Crystal & Symmetry & Method & Formation energy [eV/atom] & experiment \\
\hline
Sc5Rh6Au & Immm & r²SCAN & -0.95 & - \\
WRh6Pt2 & C2/m & r²SCAN & -0.16 & - \\
Y4InSnN2 & P-6m2 & r²SCAN & -1.25 & - \\
Rb3NaMnCl6 & R-3m & r2SCAN+U+rVV10 & -2.01 & - \\
KAsClF3 & P-1 & r²SCAN & -2.29 & - \\
CaMg2Cu4 & I4/mmm & r²SCAN & -0.05 & - \\
Y3Zn2In9 & Immm & r²SCAN & -0.34 & - \\
CuAuZn6 & P-1 & r²SCAN & -0.08 & - \\
RbAuScTe3 & P21/m & r2SCAN+rVV10 & -0.95 & - \\
Mg3(SO4)2(OH)2 & P43212 & r²SCAN & -2.08 & - \\
ErPdCu4 & F-43m & r²SCAN & -0.39 & - \\
K3Ag2PdCl9 & P-3m1 & r2SCAN+rVV10 & -1.36 & - \\
La2Ta2O5Se2 & I4/mmm & r²SCAN & -2.81 & - \\
InGeF5 & Immm & r²SCAN & -2.39 & - \\
Ba12Zn6In & Im-3 & r²SCAN & -0.16 & - \\
Fe2I5Br & P1 & r2SCAN+U+rVV10 & -0.27 & - \\
Rb3La2NpTe6 & C2/m & r2SCAN+rVV10 & -1.64 & - \\
RaLaCoIrO6 & P1 & r2SCAN+U & -2.17 & - \\
Hf10NiSnSb4 & I422 & r²SCAN & -0.52 & - \\
SrLa2SnN4 & Cmcm & r²SCAN & -0.94 & - \\
Zr2MoGe2 & P4/mbm & r²SCAN & -0.74 & - \\
KScGe2Cl8 & P-1 & r2SCAN+rVV10 & -1.67 & - \\
TiIrAuZn & P4mm & r²SCAN & -0.55 & - \\
BaPbGa4O8 & Imm2 & r²SCAN & -2.14 & - \\
C8H19AlCl2N2 & P21 & r2SCAN+rVV10 & -0.34 & - \\
LaGaSnGe & Pmmm & r²SCAN & -0.50 & - \\
Na2V3F8 & C2/m & r2SCAN+U & -2.97 & - \\
NbCo6Al5 & Cmmm & r²SCAN & -0.47 & - \\
YTaAl & P4/nmm & r²SCAN & -0.24 & - \\
Rb2PaNp3O12 & P1 & r²SCAN & -3.10 & - \\
V2O5 & P-1 & r²SCAN & -2.38 & V2O5 (Pmmn): formation enthalpy -1552 kJ/mol (298 K) \\
K4Mg3VF12 & Im-3m & r2SCAN+U & -3.46 & - \\